First-principles data

[DFT-PBEsol] BaPb5Sr2Ta4O18 (#174): formation energy = -2.4 eV per atom
[PET-OMat-S (machine-learned potential)] VCr2W3Pt6 (#12): formation energy = -0.2 eV per atom
[r2SCAN+SOC] Cu5Si (pentacopper silicide) (#155): formation energy = -0.1 eV per atom
[DFT-PBEsol] AlNO4 (#4): formation energy = -1.1 eV per atom